Calculated properties

| Crystal | System | Theory | Remark | Residual outward E_trans of escaped HfFO(OH) (est., E_recoil = 17.22 eV) [eV] |
|---|---|---|---|---|
| hydroxylated monoclinic HfO2(001), with 7.6 bridging OH per nm², then modified (OH replaced by F: 0.9 per nm²) | recoil ejection of Hf from the surface, kick along the outward normal to the Hf atom, which has 5 Hf-O and 1 Hf-F bonds to the surface and lies 1.75 Å below the highest atom, 1.06 nm² cell at 0 K | r2SCAN molecular dynamics | not checked against measurements; may be off, as the trajectory didn't conserve energy well | 1.39 |